| Formula | Case | Functional | Remark | ε(+1/-1) − E_VBM (orthorhombic Hf0.5Zr0.5O2) [eV] | (+1/-1) thermodynamic charge transition level referenced to the conduction-band minimum of orthorhombic Hf0.5Zr0.5O2, positive downward [eV] | (+1/-1) charge transition level above the a-SiO2 VBM [eV] | (+1/-1) charge transition level below the CBM of amorphous SiO2 [eV] |
|---|---|---|---|---|---|---|---|
| interstitial-type H defect near the interface of an orthorhombic Hf0.5Zr0.5O2(100) layer on non-crystalline SiO2 | 6.2 Å from interface 2 on the orthorhombic Hf0.5Zr0.5O2 side, q = +1: bonded to 1 O, q = -1: bonded to 1 Hf and 1 Zr | HSE | one site in one model; its depth differs with its charge; this method missed its lab check | 3.90 | 1.67 | 4.26 | 3.21 |